First-principles data

Formula, Space group, Functional, Remark, DOS within ~0.2 eV of E_F [states/eV per atom]
NbWRuCo5 intermetallic, "Pmm2, No. 25", DFT (LDA), "doubtful: the average over energy may be far from the value at the Fermi level itself, and can even change the other way", 0.922